DFT results

When the (10-10) face of Y2SiSe (space group R-3m, rhombohedral) (4.7 Å film) is calculated with r²SCAN, the WF is 3.49 eV.